formula, symmetry, method, net magnetic moment [μB/atom]
MgFeGeO4, "Pnma, #62", r2SCAN+U, 0.00
CaMg2UN4, "I4/mmm, #139", r²SCAN, 0.00
Bi2FeO6, P312, r2SCAN+U, 0.47
Li8CaZn4, I4/mmm, r²SCAN, 0.00
Zn2Sn2Sb3As, "C2, #5", r2SCAN+rVV10, 0.00
WTeSe, "C2/m, #12", rev-vdW-DF2, 0.00
BiRuTe, "P2_1/c, #14", r2SCAN+rVV10, 0.00
BaGa2O3S, "Imm2, #44", HSE06, 0.00